First-principles data

When a freestanding HfO₂ membrane with (101) faces and 8 cation layers, derived from the polar oIII polymorph (Pca2_1) (polarized along c, with Cl⁻ and H⁺ adsorbed on the positive and negative surfaces respectively, each at a coverage of 1 per 36 Å²) is calculated with r²SCAN+rVV10 (remark: not checked against measurements), the deviation of the cation interplanar spacing d_7,8 from its bulk value (planes indexed from the surface with positive polarization charge) is -11.0 %. We ran r²SCAN+rVV10 on a freestanding ZrO₂ membrane with (011) faces and 8 cation layers, derived from the polar oIII polymorph (Pca2_1) (polar axis c, in-plane lattice relaxed, with areas as cut, with 1 × (OH⁻ added on the positive face and H⁺ added on the negative face) per 38 Å² cell) (remark: not checked against measurements) and found that its deviation of the cation interplanar spacing d_7,8 from its bulk value (planes indexed from the surface with positive polarization charge) is -8.7 %.